First-principles data

With r2SCAN+SOC, we obtain for Zn replacing Ga in GaMg5Sn (space group P4/mmm) (1 in every 8 substituted) an energy of substitution of 0.33 eV.
With r2SCAN+D3(BJ), we obtain for I replacing S (site 4 of 4) in S4Ta (space group C2/c) (1 in every 32 substituted) an energy of substitution of 0.30 eV.
With HSE06 hybrid DFT, we obtain for Sn substituting for Ge in Ti2MoGe2Si4 (space group C222) (1 in 8) an energy of substitution of 1.16 eV.
With DFT (PBEsol), we obtain for Co replacing Au in AuS2Tl (space group P4/mbm) (1 in every 8 substituted) an energy of substitution of -0.02 eV.